Computed values

1. CdF₈SiZn (#8): r²SCAN (remark: doubtful: the cell and its end members may not have kept one structure) mixing enthalpy with respect to C2/m Zn₂SiF₈ and C2/m Cd₂SiF₈ 8.914 meV atom⁻¹